formula & space group & case & theory & remark & energy of cleavage [J/m²] \\
\hline
Cu2SO4 & Fddd & sheet, 3 layers & rVV10 & - & 0.54 \\
claudetite I (arsenic trioxide) & - & ultrathin sheet, 2 layers & PBE+D3(BJ) & - & 0.31 \\
WSTe & P-3m1 & sheet, 1 layer & PBE+D3(BJ) & - & 0.60 \\
Ge$_{2}$Sc$_{2}$Se$_{5}$ & P$\bar{3}$m1, trigonal & ultrathin sheet, 2 layers & r²SCAN+rVV10 & - & 0.27 \\
TaNb$_{2}$Se$_{6}$ & C2/m, monoclinic & ultrathin sheet, 1 layer & PBE+D3(BJ) & - & 0.65 \\
ordered MoS$_{1.5}$Se$_{0.5}$ & C2/m, monoclinic & ultrathin sheet, 2 layers & PBE+D3(BJ) & - & 0.56 \\
BiInSe$_{2}$Te & R3m, rhombohedral & ultrathin sheet, 2 layers & PBE+D3(BJ) & - & 0.40 \\
SnSSe & Cm, monoclinic & ultrathin sheet, 2 layers & PBEsol+D3(BJ) & - & 0.63 \\
ordered Sn$_{0.5}$Ge$_{0.5}$Se$_{2}$ & C2/m, monoclinic & ultrathin sheet, 1 layer & PBE+D3(BJ) & - & 0.37 \\
1T-PtSe2 & P-3m1 & sheet, 4 layers & rev-vdW-DF2 & - & 0.44 \\
ScInSe3 & P3m1 & sheet, 2 layers & PET-MAD-S 1.6+D3(BJ) (machine-learned potential) & - & 0.44 \\
β-InSe & P63/mmc & sheet, 3 layers & PBE+D3(BJ) & - & 0.30 \\
ordered In$_{0.5}$Ga$_{0.5}$Se & R3m, rhombohedral & ultrathin sheet, 3 layers & DFT (LDA) & - & 0.24 \\
r-boron nitride & - & ultrathin sheet, 2 layers & r²SCAN+rVV10 & - & 0.39 \\
ordered In$_{0.5}$Ga$_{0.5}$S$_{0.5}$Se$_{0.5}$ & R3m, rhombohedral & ultrathin sheet, 2 layers & PBE+D3(BJ) & - & 0.31 \\
NiO$_{8}$Cl$_{2}$ & R$\bar{3}$, rhombohedral & ultrathin sheet, 1 layer & rev-vdW-DF2 & - & 0.14 \\
MoSeTe & P63mc & sheet, 3 layers & PET-OMAD-S+D3(BJ) (machine-learned potential) & - & 1.05 \\
ordered GaTe$_{0.5}$Se$_{0.5}$ & Cm, monoclinic & ultrathin sheet, 1 layer & r²SCAN+D3(BJ) & - & 0.26 \\
SnPtS3Se & Pm & sheet, 2 layers & PBE+D3(BJ) & - & 0.45 \\
α-titanium nitride bromide & - & ultrathin sheet, 1 layer & PET-OMat-S+D3(BJ) (machine-learned potential) & - & 0.29 \\
TiSn$_{2}$S$_{3}$Se$_{3}$ & R3, rhombohedral & ultrathin sheet, 3 layers & r²SCAN+D3(BJ) & - & 0.32 \\
VSnSe4 & C2/m & sheet, 1 layer & PBE+D3(BJ) & - & 0.47 \\
arsenic triselenide & C2/m, monoclinic & ultrathin sheet, 2 layers & SevenNet-l3i5+D3(BJ) (machine-learned potential) & - & 0.44 \\
antimony telluride & R$\bar{3}$m, rhombohedral & ultrathin sheet, 1 layer & PBE+D3 & - & 0.38 \\
sodium hexachloroniobate & P2$_{1}$/c, monoclinic & ultrathin sheet, 2 layers & MACE-MPA-0+D3(BJ) (machine-learned potential) & - & 0.27 \\
ordered WS$_{1.5}$Te$_{0.5}$ & Pmn2$_{1}$, orthorhombic & ultrathin sheet, 1 layer & PBE+D3(BJ) & - & 0.59 \\
HfSSe & C2/m, monoclinic & ultrathin sheet, 1 layer & SevenNet-l3i5+D3(BJ) (machine-learned potential) & - & 0.40 \\
3R-niobium disulfide & R3m, rhombohedral & ultrathin sheet, 2 layers & PBE+D3(BJ) & - & 0.57 \\
α-SnO & P4/nmm & sheet, 3 layers & PBE+D3(BJ) & - & 0.59 \\
Hf$_{3}$SeS$_{5}$ & P31m, trigonal & ultrathin sheet, 2 layers & PET-OMAD-S+D3(BJ) (machine-learned potential) & - & 0.69 \\
ordered Sn$_{0.5}$Ge$_{0.5}$Se & P2$_{1}$/m, monoclinic & ultrathin sheet, 2 layers & rev-vdW-DF2 & doubtful & 0.42 \\
NiBr2 & R-3m & sheet, 3 layers & r²SCAN+rVV10 & - & 0.24 \\